We ran HSE06 hybrid DFT on the hafnium nickel germanide HfNiGe [Pnma, #62] (r²SCAN geometry, b < a < c setting) (remark: its Fermi surface is small, so slight doping could change this greatly) and found that its ⟨v_F⟩ is 4.34 ×10⁵ m/s.

We ran r2SCAN meta-GGA on beta-AgMgSb (r2SCAN-optimized geometry) and found that its ⟨v_F⟩ is 6.31 ×10⁵ m/s.